Calculated properties

We ran r2SCAN meta-GGA on Ca3Sc2(SeO3)6 (R-3c, #167) and found that its single-crystal elastic constant C11 is 105 GPa, its single-crystal elastic constant C12 is 38.2 GPa, its single-crystal elastic constant C13 is 38.4 GPa, its single-crystal elastic constant C33 is 53.2 GPa, its single-crystal elastic constant C44 is 31.7 GPa and its single-crystal elastic constant C14 is 7.2 GPa.